r²SCAN+rVV10 run on S_1 on Mo(110) (remark: not checked against measurements) finished: adsorption energy from the free atom (negative if bound) = -6.488 eV
PBEsol run on P_1 on Cu(111) (remark: not checked against measurements) finished: adsorption energy from the free atom (negative if bound) = -4.146 eV
RPBE run on adsorbed Co monomer on Ru(0001) stretched biaxially by 1.5% (remark: the same calculation in r2SCAN+rVV10 missed its lab check on metal adatoms) finished: adsorption energy from the free atom (negative if bound) = -3.614 eV
RPBE run on isolated W adatom on W(110) with 0.25 ML of Sb substituted into the surface layer (remark: the same calculation in r2SCAN+rVV10 missed its lab check on metal adatoms; the adatom is metastable, as it's lower once it enters or rearranges the surface; the adatom is partly embedded, or the surface buckles under it; the added element's arrangement is assumed) finished: adsorption energy from the free atom (negative if bound) = -5.345 eV